First-principles data

hydroxylated monoclinic HfO2(-111), with 2.3 terminal OH and 2.3 bridging OH per nm², reaction O-H* + VOCl3 → O-VOCl2* + HCl (first ligand exchange), 1.31 nm² cell by r2SCAN+rVV10 (remark: the saddle covers only part of the step; the saddle may be that of another motion) → zero-point-energy correction to the energy barrier from the initial state of the path -0.01 eV, ZPE correction to the apparent activation barrier, measured from the separated reactants 0.02 eV
(2×1) dimer reconstruction of silicon (100) bearing one chemisorbed hydrogen atom on each dimer atom, reaction Si-H* + Zr(NMe2)4 → Si-NMe2* + ZrH(NMe2)3 (ligand's swap with surface hydrogen), 1.18 nm² cell by r2SCAN+rVV10 → ZPE correction to the activation energy relative to the adsorbed state 0.00 eV, ZPE(TS) − ZPE(separated reactants) 0.01 eV, ZPE correction to E$_{ads}$ (before reaction) 0.00 eV, zero-point energy correction to the reaction energy (separated reactants to separated products) -0.03 eV
hydroxylated α-phase Al$_2$O$_3$(0001) at 15.3 bridging OH per nm², reaction O-H* + SnMe4 → O-SnMe3* + CH4 (first ligand exchange), 1.37 nm² cell by r2SCAN+rVV10 → ZPE correction to the activation energy relative to the adsorbed state -0.16 eV, ZPE(TS) − ZPE(separated reactants) -0.15 eV, ZPE correction to E$_{ads}$ (before reaction) 0.00 eV, zero-point energy correction to the reaction energy (separated reactants to separated products) -0.06 eV
(10$\bar{1}$0) α-quartz SiO$_2$ bearing 7.6 vicinal OH groups per nm², etch step (*O)3Si(OH) + H2O(g) → (*O)2Si(OH)2 + *OH (H2O breaking the Si-O back bond), 1.31 nm² cell by r2SCAN+rVV10 → zero-point energy correction to the barrier relative to the adsorbed reactant -0.10 eV, change in zero-point energy from the separated reactants to the transition state 0.01 eV, ZPE correction to E$_{ads}$ (before reaction) 0.11 eV, ZPE correction to the reaction energy (separated reactants → product) 0.08 eV
(2×1) Ge(100) with one hydrogen atom chemisorbed on each atom of the surface dimers, etch step (*Ge)2(*GeH)GeH + N2O(g) → (*Ge)2GeH-O-*GeH + N2(g) (N2O inserting O into the Ge-Ge dimer bond), 1.28 nm² cell by r2SCAN+rVV10 → zero-point energy correction to the barrier relative to the adsorbed reactant -0.03 eV, change in zero-point energy from the separated reactants to the transition state -0.02 eV, ZPE correction to E$_{ads}$ (before reaction) 0.01 eV, zero-point energy correction to the reaction energy from separated reactants to separated products -0.05 eV
fluorinated monoclinic ZrO2(-111), with 18.0 F per nm², ligand transfer F* + B(CH3)3 → CH3* + BF(CH3)2, which hands CH3 to a top Zr atom (originally bonded to 5 F and 3 O), 1.33 nm² cell by r2SCAN+rVV10 (remark: the starting site has a lower form; the surface is metastable, as it has a lower form) → ZPE correction to the activation energy from the adsorbed state 0.04 eV, zero-point vibrational energy correction to the TS energy, with separated reactants as the zero of energy 0.07 eV, zero-point energy correction to the pre-reaction adsorption energy 0.04 eV, zero-point energy correction to the reaction energy, from separated reactants to separated products -0.01 eV
bare β-Si3N4(0001), reaction SiH(NMe2)3 → SiH(NMe2)2* + NMe2* (dissociative adsorption), 1.50 nm² cell by r2SCAN+rVV10 → ZPE correction to the activation energy relative to the adsorbed state -0.07 eV, ZPE(TS) − ZPE(separated reactants) 0.02 eV, ZPE correction to E$_{ads}$ (before reaction) 0.09 eV, zero-point correction to the reaction energy from the separated reactants to the product 0.02 eV
clean Ge(001)-(2×1) apart from the reaction site, reaction F* + H* → HF(g) (recombinative desorption) at neighbouring atoms of two dimers in one row (Ge-F and Sn-H), 2.56 nm² cell by r2SCAN+rVV10 → ZPVE correction to the activation barrier -0.07 eV, change in zero-point energy on reaction to the separated products 0.02 eV
otherwise clean (110)-oriented GaAs surface, reaction Ga(C2H5)2* → GaC2H5* + H* + C2H4(g) (β-hydride elimination; the group's β H atom goes to a surface Ga atom that is three or more bonds from its site) at two bonded surface atoms (Ga-H and As-Ga(C2H5)2), 1.35 nm² cell by r2SCAN+rVV10 → ZPVE correction to the activation barrier -0.17 eV, change in zero-point energy on reaction to the separated products -0.21 eV
AlN(0001) with F:Al(top) = 3:4, etch step *AlF2 + *N + HF(g) + H2O(g) → *AlF2-F + *N-H + H2O(g) (HF splitting its H-F bond over AlF2 and N, with H2O as the proton's relay), 1.00 nm² cell by r2SCAN+rVV10 (remark: the polar slab has an unscreened field; the saddle covers only a later part of the step) → zero-point energy correction to the barrier relative to the adsorbed reactant -0.15 eV, change in zero-point energy from the separated reactants to the transition state 0.08 eV
clean Ta(110), reaction AlMe2* → AlMe* + Me* (further dissociation; following AlMe3 → AlMe2* + Me*; the grafted Al is bonded to four Ta of the surface), 1.23 nm² cell by r2SCAN+rVV10 → zero-point-energy correction to the energy barrier from the initial state of the path 0.02 eV
Si$_{0.5}$Ge$_{0.5}$(100)-2×1 with one Cl saturating the dangling bond of each dimer atom, etch step (*Si)GeCl3 → *SiCl + GeCl2(g) (GeCl2 leaving; once the site has reacted with 2 HCl), at the Ge that starts bonded to Cl at 2.15, Cl at 2.15, Cl at 2.15 and Si at 2.43 Å, whose 2.15 Å bond breaks, whose 2.43 Å bond breaks, 1.22 nm² cell by r2SCAN+rVV10 (remark: includes the strain of a crowded layer; one random arrangement of the alloy) → ZPE correction to E$_a$ -0.03 eV
InN(0001)-(2×2):H with N adatoms, reaction B(C2H5)3(g) + H* → B(C2H5)2* + C2H6(g) (exchange with a surface group; the molecule's C atom bonds to the surface group's H atom, and the rest of the molecule stays on the surface) at a surface N adatom, 1.30 nm² cell by r2SCAN+rVV10 → ZPE correction to the activation barrier, relative to the adsorbed state -0.12 eV, ZPE correction to the apparent activation barrier, measured from the separated reactants -0.10 eV, ΔZPE_ads before reaction 0.02 eV, zero-point energy correction to the reaction energy from the separated reactants to the separated products -0.03 eV
clean InAs(110) surface, etch step PF3(g) → F (on 1 In) + PF2 (on 1 As) (PF3 breaking its P-F bond), 1.57 nm² cell by r2SCAN+rVV10 (remark: the saddle may be that of another motion) → zero-point energy correction to the barrier relative to the adsorbed reactant -0.04 eV, change in zero-point energy from the separated reactants to the transition state -0.01 eV
fluorinated wurtzite ZnO(10-10), with 11.9 F per nm², ligand transfer F* + Htfac → tfac* + HF (tfac = trifluoroacetylacetonate), which hands tfac to a top Zn atom (originally bonded to 4 F and 1 O), 1.34 nm² cell by r2SCAN+rVV10 (remark: the surface is metastable, as it has a lower form) → ZPE correction to the activation energy from the adsorbed state -0.05 eV, zero-point vibrational energy correction to the TS energy, with separated reactants as the zero of energy -0.04 eV, zero-point energy correction to the pre-reaction adsorption energy 0.01 eV, zero-point energy correction to the reaction energy, from separated reactants to separated products -0.11 eV